WC gives HfTiZr4Ga4 (space group P4/m) a magnetization M of 0.2 μB/atom. DFT-r2SCAN predicts that the (010) surface of CsRbTlBi (space group Imm2) (12.5 Å film) has an average nearest-neighbour interatomic distance of 3.403 angstrom, a z_max − z_min of the slab's atomic positions of 10.62 angstrom and a separation of the closest pair of atoms of 3.068 angstrom. HSE06+D3(BJ) predicts that germanium replacing gallium (Ge_Ga) in monoclinic InGaSSe (space group C2/m, no. 12) (1 in 6) (remark: doubtful: it includes the strain energy of another functional's geometry) has a ΔE_sub of 1.5 eV. r²SCAN+D3(BJ) gives the (10-10) facet of rhombohedral In3Se (space group R-3m, no. 166) (6.8 Å film) a DOS within ~0.2 eV of EF of 0.304 states/eV per atom.